Simulation summary

Within r2SCAN, NdRhSn in P-62m, no. 189 is found to have a wavelength (dip in reflectance) of 440 nm and a reflectance (dip in reflectance) of 45 %. NaPb2LaS4 in I4/mmm was studied in r2SCAN+rVV10, where its hole mass (in the ab plane) equals 0.16 m_e and its hole mass (along c) equals 0.26 m_e. Within r2SCAN, BaBi2O6 in P-31m is found to have a bulk over shear modulus of 2.41, a longitudinal sound speed of 4.17 km/s, a transverse sound speed of 2.16 km/s, a mean sound speed of 2.41 km/s, a Debye temperature of 277 K and a minimum lattice thermal conductivity of 0.70 W/(m K). Within r2SCAN, Y3Cu in Pnma, no. 62 is found to have a mean Bader charge (Y) of 0.85 e and a mean Bader charge (Cu) of -2.54 e. Within r2SCAN, ScZn4Ga2 in Cmmm, no. 65 is found to have an interband ε2 (0.5 eV) of 43, an interband ε2 (0.75 eV) of 39, an interband ε2 (1 eV) of 34, an interband ε2 (1.25 eV) of 39, an interband ε2 (1.5 eV) of 32 and an interband ε2 (2 eV) of 29. Within r2SCAN+U, Ga4V2O9 in P-3c1, no. 165 is found to have a hole mass (in the ab plane) of 3.9 m_e and a hole mass (along c) of 4.8 m_e. CaPtGe2 in Cmcm, no. 63 was studied in r2SCAN, where its bulk over shear modulus equals 2.50, its longitudinal sound speed equals 4.33 km/s, its transverse sound speed equals 2.21 km/s, its mean sound speed equals 2.48 km/s, its Debye temperature equals 274 K and its minimum lattice thermal conductivity equals 0.67 W/(m K). Y2RuIrZn in Imm2, no. 44 was studied in r2SCAN, where its permittivity at 633 nm (ε1) equals -0.19 and its permittivity at 633 nm (ε2) equals 16. Within r2SCAN, Nb2CoZn3 in P6_3/mmc, no. 194 is found to have a states at the Fermi level of 0.64 per eV per atom. CeYGa3 in Cmcm, no. 63 was studied in r2SCAN, where its energy of formation equals -0.75 eV/atom. Y2MgCBi in P4/mmm, no. 123 was studied in r2SCAN (remark: metallic, and in good metals electrons carry most of the heat), where its bulk over shear modulus equals 1.42, its longitudinal sound speed equals 4.96 km/s, its transverse sound speed equals 2.99 km/s, its mean sound speed equals 3.31 km/s, its Debye temperature equals 352 K and its minimum lattice thermal conductivity equals 0.78 W/(m K). Sr2PdZn in R3m, no. 160 was studied in r2SCAN+rVV10, where its elastic constant (C11) equals 57.8 GPa, its elastic constant (C12) equals 30.7 GPa, its elastic constant (C13) equals 12.9 GPa, its elastic constant (C33) equals 32.3 GPa, its elastic constant (C44) equals 6.8 GPa and its elastic constant (C14) equals 2.4 GPa. Within r2SCAN+rVV10, C8H24Cl2N2Si4 in P2_1/c, no. 14 is found to have a quadrupole coupling size (Cl) of 31.9 MHz and a highest NQR line (Cl) of 15.9 MHz. Within r2SCAN, FeNi2 in C2/m, no. 12 is found to have an elastic constant (C46) of 2.8 GPa. Ba2AgAu3Ga4 in P-4m2, no. 115 was studied in r2SCAN, where its states at the Fermi level equals 0.56 per eV per atom. Ba2CaOsN4 in Pmmn was studied in r2SCAN, where its calculated least direct gap with spin-orbit coupling equals 0.42 eV.